{"formula": "Os2Al3", "sg": "I4/mmm", "case": "free-standing 0.66 nm thick (110) film, 3 atomic layers", "xc": "r²SCAN", "relaxed interlayer distance between layers 1 and 2 from the top [Å]": 2.193, "relaxed interlayer distance between layers 2 and 3 from the top [Å]": 2.193}